Compound, Case, Functional, Bader partial charge of the reacting indium atom at the transition state [e], Bader partial charge of the reacting nitrogen atom at the transition state [e], Bader partial charge of the reacting hydrogen atom at the transition state [e], Bader partial charge of the reacting carbon atom at the transition state [e]
otherwise clean (10-10)-oriented InN surface, "reaction CH3* + H* → CH4(g) (recombinative desorption) at two bonded surface atoms (In-CH3 and N-H), lateral cell area of 1.61 nm²", r2SCAN+rVV10, 1.55, -1.50, 0.35, -0.41